First-principles data

In2SbBi (P4mm, No. 99) by DFT (LDA) → density of states within about 0.2 eV of the Fermi level 0.277 states/eV per atom, mean Fermi velocity 6.495 10⁵ m/s
CdCuPF (P-6m2) by PW91 → density of states within about 0.2 eV of the Fermi level 0.240 states/eV per atom, mean Fermi velocity 6.826 10⁵ m/s
CuSn3O4 (P4mm, No. 99), under 3 GPa by DFT-PBE → density of states within about 0.2 eV of the Fermi level 0.216 states/eV per atom, spin polarisation near the Fermi level -2.39 %, largest spin moment on one atom 0.455 μB
CaPbRu2O6 (Imm2, No. 44) by DFT-PBE → density of states within about 0.2 eV of the Fermi level 0.620 states/eV per atom, spin polarisation near the Fermi level -30.85 %, largest spin moment on one atom 1.131 μB
Ge2VSbTe5 (P3m1, No. 156), (0001)-plane biaxial strain: -1.5% by DFT (LDA) → density of states within about 0.2 eV of the Fermi level 0.470 states/eV per atom, spin polarisation near the Fermi level 93.63 %, largest spin moment on one atom 1.968 μB
WMoCuAl5 (P4/mmm, No. 123), (001)-plane biaxial strain: +1.6% by revTPSS (remark: doubtful) → density of states within about 0.2 eV of the Fermi level 0.129 states/eV per atom
W4Nb (I4/mmm, No. 139) by DFT-PBEsol → density of states within about 0.2 eV of the Fermi level 0.350 states/eV per atom
ZrMo3N4 (P-3m1, No. 164), under 3 GPa by DFT-PBEsol → density of states within about 0.2 eV of the Fermi level 0.376 states/eV per atom
tungsten dioxide (P4_2/mnm, No. 136), same cell size and shape as HfO2 by DFT-PBEsol → density of states within about 0.2 eV of the Fermi level 0.838 states/eV per atom
NaCl-type tin antimonide by DFT-PBEsol → density of states within about 0.2 eV of the Fermi level 0.454 states/eV per atom, mean Fermi velocity 13.33 10⁵ m/s, shear modulus (Hill average) 28.52 GPa, Young's modulus (Hill average) 73.82 GPa, elastic constant C11 139.3 GPa, elastic constant C12 20.01 GPa
ScAuGe (P6_3mc, No. 186), under 15 GPa by DFT-PBEsol (remark: doubtful) → density of states within about 0.2 eV of the Fermi level 0.194 states/eV per atom
ZrTiCo2Si4 (Pm, No. 6), (100)-plane biaxial strain: +1% by DFT-PBEsol → density of states within about 0.2 eV of the Fermi level 0.514 states/eV per atom, energy relative to the unstrained cell 2.613 meV/atom, mean in-plane stress, positive in tension 3.151 GPa
VPtSe2Te2 (P2/m, No. 10) by rev-vdW-DF2 → density of states within about 0.2 eV of the Fermi level 0.592 states/eV per atom, spin polarisation near the Fermi level 45.22 %, largest spin moment on one atom 1.485 μB
HfTeSe (P3m1, No. 156) by DFT (r2SCAN) → density of states within about 0.2 eV of the Fermi level 0.137 states/eV per atom
LiMo3S6 (P-3m1) by DFT-PBE → density of states within about 0.2 eV of the Fermi level 0.561 states/eV per atom
Cu2TlS2 (I4/mmm) by DFT-PBE → density of states within about 0.2 eV of the Fermi level 0.611 states/eV per atom, Drude plasma energy (mean over directions) 2.789 eV, Drude plasma energy (in the basal plane) 3.173 eV, Drude plasma energy (along c) 1.792 eV, resistivity times mean free path, ρλ (mean over directions) 21.52 10⁻¹⁶ Ω m², resistivity times mean free path, ρλ (in the basal plane) 16.59 10⁻¹⁶ Ω m²
Fe3Co5 (Pmm2, No. 25) by DFT (LDA) → density of states within about 0.2 eV of the Fermi level 1.046 states/eV per atom, spin polarisation near the Fermi level -68.60 %, largest spin moment on one atom 2.628 μB
Ag2NiSn (P4/nmm), +3% biaxial strain in the (110) plane, other dimensions held by DFT-PBEsol → density of states within about 0.2 eV of the Fermi level 0.504 states/eV per atom, mean in-plane stress, positive in tension 6.245 GPa
PbGe9 (Imm2), -1.5% uniaxial strain along [100] by GFN1-xTB (tight binding) → density of states within about 0.2 eV of the Fermi level 0.054 states/eV per atom, energy relative to the unstrained cell 1.344 meV/atom, uniaxial stress, positive in tension -1.133 GPa
NiAs-type titanium monoantimonide, uniaxial [0001] strain of +1% by DFT (LDA) → density of states within about 0.2 eV of the Fermi level 0.923 states/eV per atom, mean Fermi velocity 2.532 10⁵ m/s, energy relative to the unstrained cell 0.635 meV/atom, uniaxial stress, positive in tension 0.679 GPa
RuNiBi2 (P-3m1, No. 164) by RPBE → density of states within about 0.2 eV of the Fermi level 0.703 states/eV per atom, mean Fermi velocity 4.975 10⁵ m/s
GeZrBi2Br2, two-dimensional structure, same cell size and shape as HfZrBi2Br2 by DFT-PBE (remark: doubtful) → density of states within about 0.2 eV of the Fermi level 0.536 states/eV per atom
AlNb (P4/mmm, No. 123) by DFT-PBE → density of states within about 0.2 eV of the Fermi level 0.565 states/eV per atom, mean Fermi velocity 5.090 10⁵ m/s, elastic constant C11 303.7 GPa, elastic constant C12 39.57 GPa, elastic constant C13 103.9 GPa, elastic constant C33 211.0 GPa
TiHfNb3Ru5 (Pm, No. 6) by DFT-PBE → density of states within about 0.2 eV of the Fermi level 0.685 states/eV per atom
Fe3Ni4 (C2/m, No. 12) by DFT-PBE → density of states within about 0.2 eV of the Fermi level 0.957 states/eV per atom, spin polarisation near the Fermi level -65.17 %, largest spin moment on one atom 2.675 μB
body-centered cubic rubidium by r2SCAN+D3(BJ) → density of states within about 0.2 eV of the Fermi level 0.820 states/eV per atom, mean Fermi velocity 8.157 10⁵ m/s
NbRhCoAg (Pmmm, No. 47), (001)-plane biaxial strain: +1% by WC → density of states within about 0.2 eV of the Fermi level 0.256 states/eV per atom, mean Fermi velocity 3.708 10⁵ m/s
Na6CSe (P-6m2, No. 187), same cell size and shape as Na6CTe by DFT-PBEsol → density of states within about 0.2 eV of the Fermi level 0.251 states/eV per atom
zirconium carbide (P6_3/mmc, No. 194), relaxed from P63/mmc by DFT-PBE → density of states within about 0.2 eV of the Fermi level 0.169 states/eV per atom, mean Fermi velocity 6.044 10⁵ m/s, energy relative to the rocksalt structure 169.5 meV/atom
Fe3CoNi2 (C2/m, No. 12), uniaxial [001] strain of +2%, laterally clamped by DFT-PBEsol → density of states within about 0.2 eV of the Fermi level 0.924 states/eV per atom, spin polarisation near the Fermi level -63.74 %, largest spin moment on one atom 2.702 μB
TaWS2Se2 (P3m1, No. 156) by DFT (LDA) → density of states within about 0.2 eV of the Fermi level 0.431 states/eV per atom
LaCrO2S (P4/mmm, No. 123), same cell size and shape as LaTiO2S by DFT-PBEsol → density of states within about 0.2 eV of the Fermi level 0.499 states/eV per atom, spin polarisation near the Fermi level 90.38 %, largest spin moment on one atom 2.670 μB